Calculated properties

According to HSE06 hybrid DFT, the (110) surface of Ra2CaSeO6 (Fm-3m) (11.7 Å film) has an electron affinity (EA) of 2.75 eV.
According to HSEsol, the (001) surface of Na3Ca2TaO6 (Fddd) (4.9 Å film) has an electron affinity (EA) of 0.96 eV.